Calculated properties

We ran r2SCAN+rVV10 on one Ga atom on free-standing pristine monolayer 1T-PtS2 (at the transition state for passing through) and found that its out-of-plane distance from the center plane of the sheet is 0.41 angstrom, its Bader effective charge of Ga, positive for electron loss is 1.25 e, its Hirshfeld magnetic moment of Ga is 0.02 Bohr magnetons, its total magnetization is 1 Bohr magnetons, its nearest-neighbor Ga–S distance is 2.29 angstrom and its nearest-neighbor Ga–Pt distance is 2.29 angstrom.
When the gas-phase dissociative electron attachment e⁻ + Me-amd → CH3NC(CH3)N⁻ + CH3 (parent molecule: the neutral radical of the N,N'-dimethylacetamidinato ligand) is calculated with B2GP-PLYP-D3(BJ)//ωB97X-D3(BJ) (remark: not checked against measurements), the thermochemical reaction threshold ΔE(0 K) is 1.22 eV.
We ran PBEsol ΔSCF on r2SCAN+rVV10 geometries on a surface Ga atom (bonded to 3 O, and to Cl of the adsorbate; 0.1 Å above the adsorbate-free surface's top heavy atom; one of 2 alike) beside the adsorbed product of the step HfCl4 → HfCl3* + Cl* on bare β-Ga2O3(010) (coverage 0.73 per nm²) (remark: its lab check passed, but had no case like this; the surface is metastable, as it has a lower form; the product may have lower forms) and found that its Ga 2p3/2 chemical shift referenced to the substrate's own Ga 2p3/2 line is 0.17 eV.
When the reaction AsH3(g) + CH3* → AsH2* + CH4(g) (exchange with a surface group; the molecule's H atom bonds to the surface group's C atom, and the rest of the molecule stays on the surface) at a surface Ga atom on otherwise clean GaAs(001)-c(4×4)α (a neighbouring As bears H, the dimer is the middle one of its block, 1.28 nm² cell) is calculated with HSE06-D3(BJ)//r2SCAN+rVV10 (remark: not checked against measurements), the ΔE_ads before reaction (negative if bound) is -0.70 eV, the reaction energy after desorption of the gaseous product, relative to the separated reactants is -0.07 eV, the ΔE_rxn from the separated reactants to the adsorbed products, prior to desorption is -0.31 eV and the energy needed to release the adsorbed product into the gas phase is 0.23 eV.
We ran HSE06 (relaxed in HSE06) on the N_O defect in a-In-Ga-O (In/Ga = 1/2) (at an O site originally bonded to Ga at 1.84 Å, In at 2.11 Å, In at 2.19 Å) (remark: a learned potential made the glass; not checked against measurements, and a related check on crystals missed; one site in one model; includes a lasting rearrangement of the glass) and found that its effective Hubbard correlation energy U of the defect is -0.33 eV.
When the band of the symmetric Si-C stretch of CH3 bonded to Si (mixed with the rock of CH3 bonded to Si; 2 modes per cell) at the reacting site after the step N-H* + SiMe3(NMe2) → N-SiMe2(NMe2)* + CH4 on β-Si3N4(0001) surface terminated with 6.0 NH2 and 6.0 NH per nm² (1.5 nm² cell) is calculated with rev-vdW-DF2 (remark: not checked against measurements; the product may have lower forms), the out-of-plane IR intensity per cell is 4.4 km/mol.
We ran PBE0-D3(BJ)/SMD//B3LYP-D4 with no outer waters on the aqueous-phase conversion of [MoO3(OH)]⁻ to [MoO3(H3SiO4)]⁻ by H4SiO4 with release of H2O (ligand, in any protonation state: silicate) (remark: not checked against measurements, and ωB97M-V/SMD's mean absolute error on binding constants is 8.1 log units) and found that its decimal logarithm of the equilibrium constant K at 25 °C is 1.0.
We ran HSE06 on Ge on Sn's site beside a vacancy of S in free-standing monolayer 1T-SnS2 (remark: such sites, shapes and spins missed their lab check) and found that its net spin polarization N_↑ − N_↓ in the +2 charge state is 0.0 Bohr magnetons, its shortest Ge–S bond length, charge state +2 is 2.24 angstrom, its Bader partial charge on the Ge atom, cell charge +2 is 1.47 e, its net spin polarization N_↑ − N_↓ in the +1 charge state is 1 Bohr magnetons, its shortest Ge–S bond length, charge state +1 is 2.31 angstrom and its Bader partial charge on the Ge atom, cell charge +1 is 1.14 e.
When CH3Br adsorbed on Al-terminated γ-TiAl(110) is calculated with rev-vdW-DF2 (remark: this method missed its lab check), the adsorption energy E_ads (negative = bound) is -0.37 eV and the formation energy relative to CH4(g), HBr(g) and H2(g) is 0.39 eV.
We ran RPBE//r2SCAN+rVV10 on the reaction HBr(g) → Br(surface) + 1/2 H2(g) on initially clean Al(110) after adsorption of 13.3 Br atoms per nm² (0.90 nm² cell) (remark: r2SCAN+rVV10 missed its lab check; a rebuilt layer, which a real surface needn't reach) and found that its avg. reaction energy, zero to current coverage is -1.03 eV.
When a Cu substitutional on Zn in wurtzite ZnO (charge 0, spin 1/2, about Cs symmetry, nucleus: O with 3 Zn at 1.96 to 1.97 Å and 1 Cu at 2.01 Å, 2.01 Å from the atom with the most spin) is calculated with PBEsol on HSE06 geometries (remark: not a gapped ground state in this method; its structure isn't quite that of the measured centre), the Fermi contact hyperfine coupling a_iso of ¹⁷O is -4.56 MHz, the anisotropic ¹⁷O hyperfine coupling constant b (A∥ = a + 2b) is -5.83 MHz, the ¹⁷O quadrupolar coupling constant C_Q is 0.58 MHz and the spin density integrated over the atom's Voronoi cell is 0.048 electrons.
We ran harmonic transition-state theory on r2SCAN+rVV10//rev-vdW-DF2 on the dissociation of adsorbed NH3 into adsorbed NH2 and H on the Co/Si-terminated CoSi(100) surface (remark: the same calculation in rev-vdW-DF2 missed its lab check on barriers; the energy of spin polarization is rev-vdW-DF2's; the slab's lower magnetic state isn't used) and found that its log10 of the backward rate constant in site⁻¹ s⁻¹ at 300 °C and unit coverages is 3.0.
When an N atom (in C11H24N3Zr; bonded to 2 C and Zr; accepting an H bond from O; one of 2 alike) of reacted ZrCp(NMe2)3 (turned into C11H24N3Zr (with H from the slab, on O)) on silanol-terminated SiO2 (α-cristobalite, (101) face) with 4.9 single ≡Si–OH sites per nm² (coverage 0.61 per nm²) is calculated with PBEsol ΔSCF on r2SCAN+rVV10 geometries (remark: its lab check passed, but had no case like this; other products may be lower), the N 1s XPS peak position on a binding-energy scale zeroed at the adsorbate-free surface's vacuum level and calibrated with one measured line is 403.23 eV.
When the H⁻ + Al(OH)2⁺ ion-pair channel of gas-phase AlH(OH)2 under electron impact is calculated with PBE0-D3(BJ)//ωB97X-D3(BJ) (remark: not checked against measurements; a structure keeps a stray imaginary mode), the thermochemical reaction threshold ΔE(0 K) is 10.24 eV.
When the gas-phase reaction Co(tmeda)Cl2 → Co(CH3N(CH2)CH2CH2N(CH3)CH3)Cl + HCl (tmeda: tetramethylethylenediamine) is calculated with transition-state theory on CCSD(T)//ωB97M-V with Lindemann falloff (remark: the same calculation in ωB97M-V missed its lab check on main-group rates; the saddle lies below the separated products; a ground state's spin is unsure; a bond opens before this saddle, over an unknown barrier), the log₁₀ k_ub (s⁻¹), upper bound at T = 300 °C and p(N2) = 100 Pa is -8.4.
We ran rev-vdW-DF2//r2SCAN+rVV10 on the reaction O-H* + SiH3Cl → O-SiH2Cl* + H2 on amorphous Al2O3 with 7.2 OH per nm² (1.11 nm² cell) (remark: r2SCAN+rVV10 missed its lab check on barriers; a higher saddle may lie on the way; includes a surface proton's move; one patch of a glass that a learned potential made; other bonds change too; the slab has a lower form) and found that its ΔE‡ (from the adsorbed state) is 1.02 eV.
When an O atom (bonded to 3 In at 2.07 to 2.12 Å) in amorphous oxide with a metal composition of In:Ga:Zn = 5:1:3 (defect-free, quenched sample 4) is calculated with HSE06 on r2SCAN geometries (remark: such values missed their lab check; a learned potential made the glass), the ¹⁷O quadrupole coupling C_Q (eQV_zz/h) is 3.96 MHz.
When the gas-phase dissociation Co(allyl)(CO)3 → Co(allyl)(CO)2 + CO is calculated with r2SCAN-D4//ωB97X-D3(BJ) (remark: not checked against measurements), the bond dissociation energy at 0 K is 1.35 eV.
We ran r²SCAN on N at a vacancy trap site in Pd [Fm-3m] (N next to 5 Pd) (remark: run without spin, though r2SCAN would give the crystal moments) and found that its QTAIM atomic charge q(N) is -0.66 e and its Bader atomic volume of nitrogen is 8.2 Å^3.
When Cl_Se defect in a free-standing InSe monolayer is calculated with HSE06 (remark: depends on the cell's size; such values missed their lab check), the trap level E_t − E_v (0/-) is 1.95 eV, the trap depth E_c − E_t (0/-) is 0.32 eV and the absolute (0/-1) transition level (vacuum level = 0) is -4.49 eV.
We ran r2SCAN+rVV10 on an antiparallel bilayer of MoS2 with its upper layer shifted 5/12 of the cell's long diagonal from AbA AcA stacking (sites lettered from the bottom, anions in capitals, AbA BaB is at 1/3) (remark: not checked against measurements) and found that its energy relative to AbA BaB stacking is 9.26 meV per unit cell and its vdW gap d_vdW (atomic plane to atomic plane) is 3.174 angstrom.
We ran rev-vdW-DF2 on Ag_B defect in a freestanding h-BN monolayer (remark: depends on the cell's size; a lower bound, as the guest's own compounds aren't counted; not checked against measurements) and found that its formation energy of the neutral defect, B-rich, relative to face-centred cubic Ag is 9.07 eV and its formation energy of the neutral defect, N-rich, relative to face-centred cubic Ag is 6.52 eV.
When the gas-phase dissociation CoCl2(PMe3) → CoCl(PMe3) + Cl is calculated with ωB97M-V//ωB97X-D3(BJ) (remark: not checked against measurements), the bond dissociation energy at 0 K is 3.58 eV.
We ran r2SCAN + T-matrix and Boltzmann transport on F on O's site in MgO [Fm-3m] (charge +1, no free-carrier scattering, 1e20 defects/cm³) (remark: this method missed its lab check on dopants that give free carriers; the defect's scattering is probably a little low) and found that its phonon thermal conductivity at 300 K with mean free paths limited to 20 nm by boundary scattering is 18.3 W m-1 K-1, its phonon thermal conductivity at 300 K with mean free paths limited to 100 nm by boundary scattering is 29.8 W m-1 K-1 and its phonon thermal conductivity at 300 K with mean free paths limited to 1000 nm by boundary scattering is 40.6 W m-1 K-1.
We ran PBE0-D3(BJ) on the gas-phase reaction BiH2(CF3) → BiH + CHF3 (remark: not checked against measurements; the products need a change of spin) and found that its single-step enthalpy barrier at 298 K is 159.5 kJ/mol and its one-step entropy change on activation at 298 K and 1 bar is 4 J/(mol K).
When the gas-phase DEA reaction ReI2 + e⁻ → ReI⁻ + I is calculated with PBE0-D3(BJ)//ωB97X-D3(BJ) (remark: not checked against measurements), the thermochemical reaction threshold ΔE(0 K) is 1.73 eV.
We ran r²SCAN on a freestanding 0.44 nm (100) film of Ru2Si [Pnma] (10 atomic layers, both faces Ru-terminated and cut 0.18 Å above the next Si layer, 300 K, current along [010]) (remark: not checked against measurements; magnetic here, unlike the bulk, perhaps spuriously; functionals differ widely on its moments; a lower magnetic state may have been missed) and found that its ballistic conductance divided by width (G_b/W) is 3.91 G₀/nm, its conductance per unit cross-section in the ballistic limit is 0.690 ×10¹⁵ S/m², its ballistic conductance per unit area normalised by its bulk value is 0.915, its electrical conductivity normalized to the bulk value for the same constant relaxation time is 0.795 and its majority-spin fraction of the ballistic conductance is 42 %.
We ran LAK on r2SCAN geometries on an O atom (bonded to 2 Ga and 1 Zn; 3.25 Å from the defect) at an O vacancy (charge 0; the missing O was bonded to 3 Ga; nearest metals Ga at 1.4 Å, Ga at 1.7 Å, Ga at 2.1 Å, Ga at 3.5 Å and Ga at 3.5 Å) in amorphous In-Ga-Zn oxide (In:Ga:Zn = 1:3:2) (remark: such values missed their lab check; a learned potential made the glass) and found that its ¹⁷O quadrupole coupling C_Q (eQV_zz/h) is 5.76 MHz.
We ran rev-vdW-DF2 on ZnEt2 adsorbed on W(110), with half a layer of O in threefold hollows (2×1) (coverage 0.88 per nm², intact) (remark: at best metastable, as a reacted form is lower in r2SCAN+rVV10) and found that its length of the shortest adsorbate-to-surface Zn-W bond is 2.72 angstrom.
When Ge (Fd-3m) with P on 0.463% of the Ge sites (2.0×10²⁰ cm⁻³) (periodic array of neutral dopants, at the undoped r2SCAN lattice, no spin-orbit coupling, conduction band edge taken at L) is calculated with LAK on r2SCAN geometries (remark: not checked against measurements), the rms electron–defect scattering matrix element of the dopant multiplied by supercell volume Ω, for q = 1.11 Å⁻¹ at 0.03 eV from the conduction band edge is 84 eV Å³.
We ran HSE06 on interstitial C in monoclinic ZrO2 [P21/c] (charge +1, spin 1/2, about C1 symmetry, nucleus: O with 1 C at 1.40 Å and 3 Zr at 2.19 to 2.41 Å, 1.4 Å from the atom with the most spin) (remark: this charge is never the stable one) and found that its p-projected spin magnetization within the atom's PAW sphere is 0.057 electrons.
We ran r²SCAN on Te-doped m-Hf0.5Zr0.5O2 (P21/c), 3.12 cat% Te (stress-free, one quasi-random Zr16Hf15TeO64 cell) (remark: not checked against measurements) and found that its short lattice constant of the pseudocubic cell is 5.145 angstrom, its second-longest pseudocubic lattice parameter is 5.207 angstrom and its longest pseudocubic lattice parameter is 5.328 angstrom.